Calculated properties

We ran r2SCAN ΔSCF on r2SCAN+rVV10 geometries on a Si atom (in a molecule with no bond to the surface; bonded to N and 3 C; one of 2 alike) of intact adsorbed SiMe3(NHSiMe3) on Si(100)(2×1) with 0.5 ML OH and 0.5 ML H paired on each dimer, with OH confined to one side of the row (surface coverage 0.85 nm⁻²) (remark: its lab check passed, but had no case like this; the surface is metastable, as it has a lower form) and found that its core-level Si 2p3/2 binding energy (from the vacuum level of the adsorbate-free surface, calibrated to one measured line) is 105.09 eV, its core-level Si 2p3/2 binding-energy shift (relative to the substrate's own line) is 1.51 eV, its initial-state part of the Si 2p3/2 shift (relative to the substrate's own line) is -0.39 eV and its final-state (screening) part of the Si 2p3/2 shift (relative to the substrate's own line) is 1.90 eV.